First-principles data

PtSn4 (Ccce) (r2SCAN structure, axes c < a < b) was studied in hybrid DFT (HSE06), where its G/A (ballistic) across (001) equals 0.294 ×10¹⁵ S/m², its G/A (ballistic) across (100) equals 0.272 ×10¹⁵ S/m², its G/A (ballistic) across (010) equals 0.278 ×10¹⁵ S/m², its G/A (ballistic) across (110) equals 0.280 ×10¹⁵ S/m², its G/A (ballistic) across (101) equals 0.287 ×10¹⁵ S/m² and its G/A (ballistic) across (011) equals 0.306 ×10¹⁵ S/m². Within DFT (r2SCAN), Pt3Al (I4/mcm) (r2SCAN structure) (remark: the lattice has imaginary phonons at 295 K in one or more functionals) is found to have a G/A (ballistic) across (001) of 0.508 ×10¹⁵ S/m², a G/A (ballistic) across (100) of 0.595 ×10¹⁵ S/m², a G/A (ballistic) across (110) of 0.620 ×10¹⁵ S/m², a G/A (ballistic) across (101) of 0.590 ×10¹⁵ S/m² and a G/A (ballistic) across (111) of 0.605 ×10¹⁵ S/m².